formula  system  functional  opening enlargement, mean lateral displacement of the nearest C atoms away from the guest [Å]
one Ne atom on free-standing graphene with a divacancy whose 4 rim atoms are replaced by O  at the TS for diffusion through the layer  r2SCAN+rVV10  0.01